Computed values

Q: What does r2SCAN meta-GGA give for La3CuO (Pnma)?
A: The quadrupole coupling size (O) is 0.612 MHz and the highest NQR line (O) is 0.181 MHz.

Task: estimate the r2SCAN meta-GGA result for CsPbAsO4 (P21/m).
Answer: hole mass (along a) 2.3 m_e, hole mass (along b) 2.7 m_e and hole mass (normal to the ab plane) 20 m_e